| Crystal | Symmetry | Method | Result |
|---|---|---|---|
| RbNb<sub>3</sub>O<sub>8</sub> | No. 63 | r2SCAN+rVV10 | total magnetic moment per atom 0.00 μ_B/atom |
| MnFe<sub>5</sub>Si<sub>2</sub> | No. 123 | r2SCAN | total magnetic moment per atom 0.00 μ_B/atom |
| Na2BeI4 | P21 | r2SCAN | ΔE<sub>f</sub> -1.09 eV per atom |
| MgCoGe | No. 129 | r2SCAN+rVV10 | ΔE<sub>f</sub> -0.21 eV per atom |